Simulation summary

| formula | case | theory | average Sb–O(ligand) bond length [angstrom] | ⟨r(Sb–O$_{OH}$)⟩ [angstrom] | H-bond count with outer waters (solute as donor) | number of H-bonds accepted by the solute from the outer waters |
|---|---|---|---|---|---|---|
| aqueous [Sb(H3SiO4)(OH)5]⁻ | octahedral, singlet, ligand bound by 1 O, protonated at O ×3; ligand, in any protonation state: silicate | B3LYP-D4/C-PCM with 12 explicit outer waters | 2.036 | 2.018 | 7 | 9 |